Simulation summary

1. HfTaNb2C3N (P4/mmm): r2SCAN logarithmic average phonon frequency ω_log in r2SCAN 21.9 meV, London magnetic penetration depth of the defect-free crystal 41 nm, ξ0 (clean limit, r2SCAN) 24 nm, r2SCAN superconducting gap anisotropy on the Fermi surface 30 %, λ⟨ω²⟩ (r2SCAN) 1470 meV²
2. ZrMoGeC (P-6m2, no. 187): r2SCAN logarithmic average phonon frequency ω_log in r2SCAN 19.7 meV, London magnetic penetration depth of the defect-free crystal from r2SCAN 64 nm, ξ0 (clean limit, r2SCAN) 172 nm, r2SCAN superconducting gap anisotropy on the Fermi surface 67 %, λ⟨ω²⟩ (r2SCAN) 518 meV²
3. ScMoC2 (P63/mmc, no. 194): r2SCAN logarithmic average phonon frequency ω_log in r2SCAN 21.8 meV, London magnetic penetration depth of the defect-free crystal from r2SCAN 87 nm, ξ0 (clean limit, r2SCAN) 1 nm, r2SCAN superconducting gap anisotropy on the Fermi surface 25 %, λ⟨ω²⟩ (r2SCAN) 3140 meV², thermodynamic critical magnetic field at 0 K 1538 mT
4. LaNiGa2 (C2/m, no. 12): r2SCAN logarithmic average phonon frequency ω_log in r2SCAN 10.0 meV, London magnetic penetration depth of the defect-free crystal from r2SCAN 79 nm, ξ0 (clean limit, r2SCAN) 55 nm, r2SCAN superconducting gap anisotropy on the Fermi surface 79 %, λ⟨ω²⟩ (r2SCAN) 141 meV²
5. NdTh (R-3m): r2SCAN logarithmic average phonon frequency ω_log in r2SCAN 7.5 meV, London magnetic penetration depth of the defect-free crystal from r2SCAN 69 nm, ξ0 (clean limit, r2SCAN) 46 nm, r2SCAN superconducting gap anisotropy on the Fermi surface 31 %, λ⟨ω²⟩ (r2SCAN) 72 meV²
6. HfZr2Pd (Cmcm, no. 63): r2SCAN logarithmic average phonon frequency ω_log in r2SCAN 11.5 meV, London magnetic penetration depth of the defect-free crystal from r2SCAN 106 nm, ξ0 (clean limit, r2SCAN) 40 nm, r2SCAN superconducting gap anisotropy on the Fermi surface 78 %, λ⟨ω²⟩ (r2SCAN) 157 meV²
7. Zr7TaN8 (Fm-3m, no. 225): r2SCAN logarithmic average phonon frequency ω_log in r2SCAN 21.7 meV, London magnetic penetration depth of the defect-free crystal from r2SCAN 36 nm, ξ0 (clean limit, r2SCAN) 31 nm, r2SCAN superconducting gap anisotropy on the Fermi surface 45 %, λ⟨ω²⟩ (r2SCAN) 1211 meV²
8. Mg2AgB3 (Cmcm, no. 63): r2SCAN logarithmic average phonon frequency ω_log in r2SCAN 39.5 meV, London magnetic penetration depth of the defect-free crystal from r2SCAN 43 nm, ξ0 (clean limit, r2SCAN) 1182 nm, r2SCAN superconducting gap anisotropy on the Fermi surface 114 %, λ⟨ω²⟩ (r2SCAN) 1314 meV²
9. ThHg3 (P63/mmc, no. 194): r2SCAN logarithmic average phonon frequency ω_log in r2SCAN 6.2 meV, London magnetic penetration depth of the defect-free crystal from r2SCAN 59 nm, ξ0 (clean limit, r2SCAN) 1366 nm, twice the first moment of the Eliashberg function α²F(ω) 28 meV²
10. ZrTiNb3In (P4mm, no. 99): r2SCAN logarithmic average phonon frequency ω_log in r2SCAN 13.4 meV, London magnetic penetration depth of the defect-free crystal from r2SCAN 57 nm, intrinsic coherence length ξ0 22 nm, r2SCAN superconducting gap anisotropy on the Fermi surface 30 %, λ⟨ω²⟩ (r2SCAN) 292 meV²
11. Ac2Rh3PdGe4 (P-4m2, no. 115): r2SCAN logarithmic average phonon frequency ω_log in r2SCAN 7.7 meV, London magnetic penetration depth of the defect-free crystal from r2SCAN 69 nm, intrinsic coherence length ξ0 75 nm, r2SCAN superconducting gap anisotropy on the Fermi surface 137 %, λ⟨ω²⟩ (r2SCAN) 124 meV²
12. CaLa2Si2S2 (R-3m): r2SCAN logarithmic average phonon frequency ω_log in r2SCAN 23.1 meV, London magnetic penetration depth of the defect-free crystal from r2SCAN 65 nm, ξ0 (clean limit, r2SCAN) 551 nm, r2SCAN superconducting gap anisotropy on the Fermi surface 49 %, λ⟨ω²⟩ (r2SCAN) 451 meV²